DFT results

| Crystal | Space group | Method | E_f [eV/atom] |
|---|---|---|---|
| Hf6In2N | Fm-3m | DFT (LDA) | -0.68 |